compound	space group	case	functional	density of states within about 0.2 eV of the Fermi energy [states/eV per atom]	Fermi-surface average of vF [10⁵ m/s]	intraband plasma frequency ωp (isotropic average) [eV]	intraband plasma energy for polarisation parallel to the basal plane [eV]	unscreened plasma frequency along c [eV]	direction-averaged ρλ [10⁻¹⁶ Ω m²]
NiAs-type PtSn	P63/mmc	-2.4% biaxial strain in the (0001) plane	PBEsol	0.378	9.109	7.316	7.936	5.885	10.09